GGA-PBEsol gives Br at the Σ3 (111)[1-10] symmetric tilt grain boundary in bcc Mo (one solute atom per 0.69 nm²) (remark: the same calculation in r2SCAN missed its lab check) a segregation energy at the preferred site with respect to the substitutional position in bulk Mo (negative = exothermic) of -0.94 eV.
RPBE gives Ru at the Mo/TaN coincidence phase boundary, (110) plane of Mo against the N-terminated (0001) plane of WC-type TaN (areal solute density 1/1.05 nm⁻², commensurate 15:14 surface cells, θ = 0.4°, ε(TaN) = 1.4%, -0.7%) (remark: not checked against measurements; an idealized interface, with no sites tried inside the TaN) a segregation energy at the preferred site with respect to the substitutional position in bulk Mo (negative = exothermic) of -0.61 eV.
r²SCAN gives Cu at the coincidence interface of Mo(110) with N-terminated wurtzite AlN(000-1) (substituting on the most open Mo site, one solute atom per 0.84 nm², matched at 6:5 surface cells, rotated by 19.5°, AlN strained by 1.4% and -0.6%) (remark: not checked against measurements; an idealized interface, with no sites tried inside the AlN) a segregation energy from substitutional solution in bulk molybdenum (negative when the solute is bound) of -0.06 eV.